DFT results

According to ωB97M-V//ωB97X-D3(BJ), the reactant complex of the gas-phase oxidative addition Pt(acac)2 + N2H4 → Pt(acac)2(NH2)2 (singlet; acac: acetylacetonate) (remark: not checked against measurements) has an enthalpy change from the free reactants at 298 K of -27.9 kJ/mol.